DFT results

Crystal & Space group & System & Functional & Remark & Result \\
\hline
the reaction NH2NH* → NH2* + NH* on Mo(110) & - & - & optB88-vdW//rev-vdW-DF2 & the same calculation in rev-vdW-DF2 missed its lab check & activation barrier relative to the adsorbed reactant 0.41 eV \\
α-Al2O3 & R-3c & Cl on O's site next to a vacancy of Al, charge +1, spin 1/2, about C1 symmetry, nucleus: O with 3 Al at 1.78 to 1.87 Å, 4.3 Å from the atom with the most spin & HSE & the ground state is unsure & p-orbital spin population in the atom's PAW sphere 0.022 electrons \\
otherwise H-covered GaN(0001), with one Sc atom in the nearest like top site that isn't bonded to the site & - & reaction NH3(g) + CH3* → NH2* + CH4(g) (exchange with a surface group; the molecule's H atom bonds to the surface group's C atom, and the rest of the molecule stays on the surface) at a surface Ga atom, H on three top atoms in four, a neighbouring Ga bears H, 1.05 nm² cell & r2SCAN+rVV10 & not checked against measurements; the surface rearranged as it relaxed & reactant adsorption energy (negative if bound) -1.06 eV; reaction energy from separated reactants to separated products 0.22 eV; reaction energy excluding product desorption (separated reactants to adsorbed products) 0.34 eV \\
AuAl2 & Fm-3m & interstitial Al, in an open site, not as a dumbbell, lowest such form found & RPBE + dilute-defect thermodynamics & not checked against measurements & apparent defect formation energy at 300 °C, stoichiometric composition 1.41 eV; E_f^eff (300 °C, 0.2 at.% excess Al) 1.02 eV; E_f^eff (300 °C, 0.2 at.% excess Au) 1.80 eV \\